First-principles data

1. SrZnSi [P63/mmc]: optB86b-vdW density of states within about 0.2 eV of the Fermi level 0.238 states/eV per atom
2. Fe2Pt3Al [Cmmm, no. 65], (0 1 0) face, 5.8 Å film: HISS density of states within about 0.2 eV of the Fermi level 0.240 states/eV per atom, spin polarisation near the Fermi level -29.13 %, largest spin moment on one atom 3.550 μB
3. RbAgInCl6 [C2, no. 5], (1 0 0) face, 6.9 Å film: r²SCAN+D3(BJ)-ATM density of states within about 0.2 eV of the Fermi level 0.615 states/eV per atom
4. Cu2In2Sb [C2/m], (100) surface, 4.3 Å film: HSE06 hybrid DFT density of states within about 0.2 eV of the Fermi level 0.638 states/eV per atom
5. Rh2In2Sn [P-3m1, no. 164], (10-10) face, 3.8 Å film: r²SCAN+SOC (remark: doubtful) density of states within about 0.2 eV of the Fermi level 0.678 states/eV per atom
6. YScCS [R3m, no. 160], (11-20) face, 8.9 Å film: DFT (PBEsol) density of states within about 0.2 eV of the Fermi level 0.247 states/eV per atom
7. PdNiCu2 [R-3m, no. 166]: PBEsol+SOC density of states within about 0.2 eV of the Fermi level 0.726 states/eV per atom, largest spin moment on one atom 0.053 μB, largest orbital moment on one atom, in size 0.006 μB
8. RuRh2Ga3 [P4/mmm, no. 123], (1 0 1) face, 8.5 Å film: HSE06 hybrid DFT density of states within about 0.2 eV of the Fermi level 0.329 states/eV per atom
9. La5RuTe4, (001) thin film, about 10 Å thick (on the ordered crystal's own axes), with Ti for the outermost Ru: r2SCAN meta-GGA density of states within about 0.2 eV of the Fermi level 0.444 states/eV per atom, spin polarisation near the Fermi level 27.76 %, largest spin moment on one atom 2.138 μB
10. Ge2Si3C5 [Imm2], sheet, 1 layer: r²SCAN+rVV10 density of states within about 0.2 eV of the Fermi level 0.113 states/eV per atom
11. SnSbTe3 [P21/m, no. 11], two-dimensional crystal, 2 layers: r²SCAN+SOC density of states within about 0.2 eV of the Fermi level 0.475 states/eV per atom
12. Sc4Au2CuGa [R-3m, no. 166], (11-20) face, 7.0 Å film: DFT (PBEsol) density of states within about 0.2 eV of the Fermi level 0.834 states/eV per atom